r²SCAN molecular dynamics run on rearranged form of bare monoclinic HfO2(001), then modified (added HCl: 0.9 per nm²), recoil ejection of Cl from the surface, kick along the outward normal to the Cl atom, which has 2 Cl-Hf bonds to the surface and lies 0.86 Å below the highest atom, 1.06 nm² cell at 0 K, one trajectory after a recoil of 6.909 eV (remark: the fragment may still share charge with the slab where its flight was stopped) finished: vertical rise Δz of Cl at 77.71 fs = 3.55 angstrom, vertical rise Δz of Cl at 94.21 fs = 4.04 angstrom
r²SCAN molecular dynamics run on NiAl (110) (bare starting surface, added chlorine coverage 4.3 nm⁻²), recoil ejection of Cl from the surface, kick along the outward normal to the Cl atom, which has 1 Cl-Ni and 1 Cl-Al bonds to the surface and is outermost, 0.92 nm² cell at 0 K, one trajectory after a recoil of 4.006 eV finished: vertical rise Δz of Cl at 13.01 fs = 0.59 angstrom, vertical rise Δz of Cl at 24.18 fs = 1.03 angstrom, vertical rise Δz of Cl at 39.81 fs = 1.56 angstrom, vertical rise Δz of Cl at 55.18 fs = 2.00 angstrom, vertical rise Δz of Cl at 76.79 fs = 2.53 angstrom, vertical rise Δz of Cl at 100.16 fs = 3.03 angstrom